{"formula": "adsorbate-free Ti(0001)", "case": "reaction N2H4 → NH2* + NH2* (dissociative adsorption), cell cross-section 1.19 nm² parallel to the surface", "xc": "rev-vdW-DF2//r2SCAN+rVV10", "remark": "not checked against measurements; its electronic state is in doubt; r2SCAN+rVV10's magnetism here may be an artefact", "E_ads before reaction (negative = bound) [eV]": -1.64, "ΔE_rxn from the separated reactants to the product [eV]": -5.38}